compound	case	functional	result
ZrHCl3 + SiH4 → ZrH2Cl2 + SiH3Cl ligand-exchange transition state in the gas phase	on the singlet potential energy surface	ωB97X-D3(BJ)	length of the breaking Zr–Cl bond 2.57 Å; MBO(Zr–Cl) for the breaking bond 0.52; length of the breaking Si–H bond 1.66 Å; MBO(Si–H) for the breaking bond 0.50; r(Zr–H) for the bond being formed 1.95 Å; Mayer bond order of the developing zirconium–hydrogen bond 0.42
post-reactive complex in the gas-phase reaction of ZrH2Cl2 with H2 to give ZrH3Cl and HCl	spin singlet	ωB97X-D3(BJ)	Zr–Cl distance (bond broken in the reaction) 2.77 Å; Mayer bond order (MBO) of the Zr–Cl bond cleaved during the reaction 0.32; length of the H-H bond cleaved in the reaction 3.06 Å; Mayer bond index of the scissile H–H bond 0.00; zirconium–hydrogen distance for the bond that the reaction forms 1.85 Å; Mayer bond order for the zirconium–hydrogen bond established in the course of the reaction 0.97